Calculated properties

1. YNiRh2B [P4/mmm], (212) surface, no spin: DFT-r2SCAN work function φ 4.0 eV
2. Ag2CdSnTe4 (102) [I-42m, tetragonal]: r2SCAN+rVV10 specific surface energy 0.4 J/m2
3. GeO8Zr3 (001) [I-42m, tetragonal]: DFT-r2SCAN (remark: with the H2O split) Ead for H2O adsorption -1.27 eV
4. Heusler AlCu2Zr: DFT-r2SCAN density 6.83 g/cm3, E_compound − E_competing phases 8 meV atom⁻¹, crystal binding energy relative to isolated atoms 4.66 eV atom⁻¹, total DOS at the Fermi energy 0.30 per eV per atom
5. Al2C3Cr5 (01-12) [R-3m, rhombohedral]: DFT-r2SCAN specific surface energy 1.8 J/m2
6. CsN2Nb [Fd-3m, cubic]: r2SCAN+rVV10 net magnetization 0.0 μB/atom
7. Ir6Ni5 [P-1, triclinic]: DFT-r2SCAN rigidity modulus 146 GPa, Young modulus 376 GPa
8. Ba24Bi15O64Pa [R3m, rhombohedral]: DFT-r2SCAN average volume per atom 19 Å^3/atom
9. AsPd5Zn2 (120) [Pbam, orthorhombic]: DFT-r2SCAN work function φ 4.6 eV
10. S4SeZn5 (1110) [I-4m2, tetragonal]: HSE06, as a correction to r2SCAN+rVV10 HSE06-calculated ionization energy (IE) 6.57 eV, HSE06 electron affinity of the most stable surface 3.44 eV
11. N2ScZr2 (01-15) [R-3m, rhombohedral]: DFT-r2SCAN NH3 adsorption energy ΔE_ads in the molecular state from r2SCAN -0.81 eV
12. Dy4GeNi3 [Pmm2, orthorhombic]: r2SCAN+rVV10 density 9.24 g/cm3, E_compound − E_competing phases 40 meV atom⁻¹, total DOS at the Fermi energy 0.67 per eV per atom
13. CdCsSe3Tm (011) [Cmcm, orthorhombic]: r2SCAN+rVV10 specific surface energy 0.5 J/m2
14. Cd2STe2Zn [Cmc2_1, orthorhombic]: G0W0 from r2SCAN (with r2SCAN's spin-orbit coupling added) calculated lowest direct G₀W₀ quasiparticle gap including SOC 2.02 eV, calculated G0W0+SOC direct–fundamental gap difference 0.00 eV
15. Pb16MnZr15O48 [P1]: DFT-r2SCAN density 7.98 g/cm3, E_compound − E_competing phases 42 meV atom⁻¹, crystal binding energy relative to isolated atoms 6.02 eV atom⁻¹
16. As32Be16FeGe8Sn7 [P-4, tetragonal]: DFT-r2SCAN formation energy from the elements -0.2 eV atom⁻¹